Calculated properties

[Stillinger-Weber (force field)] Cd₂Zn₃S₃Se₂ in R3m, uniaxial [0001] strain of +1.5%: strain energy = 1.686 meV per atom, axial stress under uniaxial loading (tensile positive) = 1.571 GPa
[DFT-PBE] BaSrHf₂O₆ in P4/mmm, ε = +1% along [001], all other strain components zero: strain energy = 1.271 meV per atom, axial stress under uniaxial loading (tensile positive) = 3.089 GPa
[SevenNet-0 (machine-learned potential)] CoPdSi2 in P21, +1% biaxial strain in the (001) plane: strain energy = 1.329 meV per atom, average in-plane normal stress (+ tensile, − compressive) = 1.687 GPa
[DFT-PBE] YScInAlO6 in R3, -1.5% uniaxial strain along [1-100]: strain energy = 1.715 meV per atom, axial stress under uniaxial loading (tensile positive) = -2.907 GPa
[DFT-PBEsol] ordered In₀.₅Ga₀.₅N in P-4m2, ε = +2% along [100], all other strain components zero: strain energy = 4.261 meV per atom, axial stress under uniaxial loading (tensile positive) = 5.374 GPa
[DFT-r2SCAN] CuGaW2O8 in P2, -1.2% uniaxial strain along [001]: strain energy = 1.108 meV per atom, axial stress under uniaxial loading (tensile positive) = -2.769 GPa
[MACE-MPA-0 (machine-learned potential)] NbTiO₄ in P4/mmm, uniaxial [001] strain of +0.8%: strain energy = 0.936 meV per atom, axial stress under uniaxial loading (tensile positive) = 3.676 GPa
[DFT-PBEsol] IrSn4 in Ccce, +0.75% biaxial strain in the (001) plane (remark: doubtful): strain energy = 0.859 meV per atom
[DFT (LDA)] InBN₂ in Cm, uniaxial [010] strain of +1%: strain energy = 1.678 meV per atom, axial stress under uniaxial loading (tensile positive) = 4.910 GPa
[PET-MAD-S 1.6 (machine-learned potential)] tetragonal CaTiO₃, +1% equibiaxial strain in (001): strain energy = 2.203 meV per atom, average in-plane normal stress (+ tensile, − compressive) = 3.112 GPa
[DFT (LDA)] 3R-MoSe₂ in R3m, -3% equibiaxial strain in (0001): strain energy = 27.04 meV per atom, average in-plane normal stress (+ tensile, − compressive) = -7.653 GPa
[PET-MAD-S 1.6+D3(BJ) (machine-learned potential)] FeGa₃ in P4₂/mnm, +1.5% equibiaxial strain in (001): strain energy = 3.623 meV per atom, average in-plane normal stress (+ tensile, − compressive) = 2.527 GPa
[DFT-PBEsol] CuInW2O8 in C2/c, -0.5% biaxial strain in the (001) plane: strain energy = 0.449 meV per atom, average in-plane normal stress (+ tensile, − compressive) = -0.999 GPa
[PET-OMAD-S (machine-learned potential)] ordered Ge₂.₅Si₀.₅N₄ in Pm, -2% equibiaxial strain in (100): strain energy = 10.60 meV per atom, average in-plane normal stress (+ tensile, − compressive) = -7.170 GPa
[vdW-DF2] In7AlP3Sb5 in P3m1, +1.6% biaxial strain in the (0001) plane: strain energy = 3.996 meV per atom, average in-plane normal stress (+ tensile, − compressive) = 1.077 GPa
[PET-OMAD-S (machine-learned potential)] ordered WSe₁.₅S₀.₅, nanosheet, biaxially strained in plane by -2%: strain energy = 13.07 meV per atom, average in-plane stress σ_2D (+ tensile, − compressive) = -3.488 N/m
[DFT-PBEsol] antiperovskite Ca₃SnO in Pm-3m, under +6.75% shear between [001] and [110]: strain energy = 16.67 meV per atom, τ = 3.640 GPa
[PET-OMat-S (machine-learned potential)] LuAuGe in P6₃mc, uniaxial [11-20] strain of -0.75%: strain energy = 0.373 meV per atom, axial stress under uniaxial loading (tensile positive) = -0.778 GPa
[DFT (LDA)] TaNbC in P-3m1, -0.75% equibiaxial strain in (11-20): strain energy = 2.229 meV per atom, average in-plane normal stress (+ tensile, − compressive) = -3.990 GPa
[MACE-MPA-0 (machine-learned potential)] CO₂ in Ima2, +2% (010) biaxial strain, out-of-plane dimension fixed: strain energy = 8.670 meV per atom, average in-plane normal stress (+ tensile, − compressive) = 6.906 GPa
[DFT-PBEsol] In4Al2P3Sb3 in Cm, +3% biaxial strain in the (001) plane, other dimensions held: strain energy = 19.51 meV per atom, average in-plane normal stress (+ tensile, − compressive) = 3.520 GPa
[MACE-MPA-0 (machine-learned potential)] MgZnSi₂N₄ in P2₁, uniaxial [001] strain of -4.5%: strain energy = 18.00 meV per atom, axial stress under uniaxial loading (tensile positive) = -12.09 GPa
[RPBE] ordered Mg₀.₇₅Zn₀.₂₅O in Pm-3m, ε = +2.4% along [111], all other strain components zero: strain energy = 5.251 meV per atom, axial stress under uniaxial loading (tensile positive) = 7.120 GPa
[PET-MAD-S 1.6 (machine-learned potential)] TiNbGe2Si2 in C2, +1.6% biaxial strain in the (100) plane, other dimensions held: strain energy = 8.256 meV per atom, average in-plane normal stress (+ tensile, − compressive) = 5.296 GPa